Formula, Space group, Case, Functional, Remark, Result
AgAsF₆, R3̄, valence-band holes, HSE06+SOC, "The holes are so heavy that they may hop rather than move in bands, which the calculation assumes", Seebeck coefficient at 600 K (doping 1e+18 per cm³) 897 μV/K; Seebeck coefficient at 600 K (doping 1e+19 per cm³) 698 μV/K; Seebeck coefficient at 600 K (doping 1e+20 per cm³) 500 μV/K; Seebeck coefficient at 600 K (doping 1e+21 per cm³) 300 μV/K
Ta₂VO₆, C2/m, T = 300 K, r2SCAN+U, -, median free path (heat carriers) 26 nm; median speed (heat carriers) 2.8 km/s; median lifetime (heat carriers) 8.1 ps